When Al7BN8 (Cm) is calculated with r²SCAN, the gravimetric heat capacity at constant volume (298 K) is 0.744 kJ/(kg K).

We ran r²SCAN on epsilon-Mg₂(PO₄)(OH) and found that its gravimetric heat capacity at constant volume (298 K) is 0.877 kJ/(kg K).

We ran r²SCAN on Lu₂Si₂O₇ (P2₁/c) and found that its gravimetric heat capacity at constant volume (298 K) is 0.361 kJ/(kg K).

We ran r²SCAN on Tb₄N₂Se₃ (C2/m) and found that its gravimetric heat capacity at constant volume (298 K) is 0.223 kJ/(kg K).

When MgNiSiO₄ olivine is calculated with r2SCAN+U, the gravimetric heat capacity at constant volume (298 K) is 0.682 kJ/(kg K).

We ran r²SCAN on Ba(SCN)Cl (P2₁/m) and found that its gravimetric heat capacity at constant volume (298 K) is 0.442 kJ/(kg K).

When K₂(OH)Br (P2₁/m) is calculated with r²SCAN, the gravimetric heat capacity at constant volume (298 K) is 0.599 kJ/(kg K).

We ran r2SCAN+U on MgV₅O₁₂ (P1) and found that its gravimetric heat capacity at constant volume (298 K) is 0.694 kJ/(kg K).

We ran r²SCAN on Ag₂ZnSiS₄ (Pmn2₁) and found that its gravimetric heat capacity at constant volume (298 K) is 0.405 kJ/(kg K).

We ran r²SCAN on CaBiO3 (R3) and found that its gravimetric heat capacity at constant volume (298 K) is 0.348 kJ/(kg K).

When CaSnTeO₆ (P312) is calculated with r²SCAN, the gravimetric heat capacity at constant volume (298 K) is 0.431 kJ/(kg K).

We ran r²SCAN on BaY₂O₄ (Pnma) and found that its gravimetric heat capacity at constant volume (298 K) is 0.390 kJ/(kg K).